Calculations on a surface W atom (bonded to 10 W, and to F of the adsorbate; level with the adsorbate-free surface's top heavy atom; one of 5 alike) beside reacted SF6 (split into FS (on W) and 5 × F (on W)) on adsorbate-free W(110) (coverage 0.88 per nm²) with r2SCAN on r2SCAN+rVV10 geometries (remark: other products may be lower) yield a Bader atomic charge q(W) in the electronic ground state of 0.16 e, a Bader charge of W with the core hole (hole charge included) of -0.39 e and a spread of the W 4f7/2 initial-state shifts across like atoms (highest minus lowest) of 0.14 eV.